At the harmonic transition-state theory on RPBE//rev-vdW-DF2 level, the elementary step Ta(NH3)F4* → Ta(NH2)F4* + H* on the N-terminated (10-11) surface of ε-phase TaN shows a log₁₀ of the forward rate constant kf (s⁻¹) at 200 °C of 0.1, a log₁₀ of the forward rate constant kf (s⁻¹) at 300 °C of 2.2, a log₁₀ of the forward rate constant kf (s⁻¹) at 400 °C of 3.7 and a 300 °C reverse rate constant per site at unit coverages, log10(k/s⁻¹) of -6.3.